| compound | symmetry | method | compression modulus [GPa] | experiment |
|---|---|---|---|---|
| YMnB | Cmcm | r2SCAN meta-GGA | 74 | - |
| GaTiSbO6 | P42nm | r2SCAN meta-GGA | 221 | - |
| NaSc3Se4 | P63/mmc | r²SCAN+rVV10 | 64 | - |
| Zr3TiN4 | Pm-3m | r2SCAN meta-GGA | 262 | - |
| arsenopyrite-type FeAsSe | - | r2SCAN meta-GGA | 136 | - |
| SnTe3 | P4/mmm | r²SCAN+rVV10 | 50 | - |
| Mn14FeGa | Cmmm | r2SCAN meta-GGA | 86 | - |
| Ba2Mg16Ga | C2/m | r2SCAN meta-GGA | 34 | - |
| rock-salt LaSe | - | r²SCAN+rVV10 | 76 | bulk modulus 74 GPa |
| Pt2HgPo3 | P-3m1 | r2SCAN meta-GGA | 47 | - |
| Ag16Cu8RhO4(PO4)7 | P1 | r2SCAN meta-GGA | 74 | - |
| Sr3Al2O6 | P21/c | r²SCAN+rVV10 | 59 | - |